Computed values

formula	space group	method	frequency of the softest zone-centre optic mode with a machine-learning interatomic potential (negative when imaginary) [1/cm]	highest Γ-point phonon frequency without LO-TO splitting (machine-learning potential) [1/cm]	MLIP-predicted frequency of the softest cell-doubling mode (negative for an unstable mode) [1/cm]	most negative phonon frequency (MLIP, 0 if no imaginary modes) [1/cm]	phonon ω_max (MLIP) [1/cm]	⟨ωph⟩ (ML potential) [1/cm]
orthorhombic BiCo2GaO5	Pca21, no. 29	PET-OMat, harmonic, on a structure that the potential relaxed and DFT didn't	29	707	17	0	707	298